DFT results

C interstitial at the 48.9° asymmetric Σ51 (1 $\bar{4}$ 0)/($\bar{1}$0 $\bar{2}$ 7) grain boundary in bcc Mo, site ranked 104 of 123 by stability with a machine-learned interatomic potential (1 = most stable), 0.81 solute atoms/nm² by r²SCAN (remark: not checked against measurements) -> segregation energy vs. lowest-energy bulk site in Mo (E$_{seg}$ < 0: bound) -0.18 eV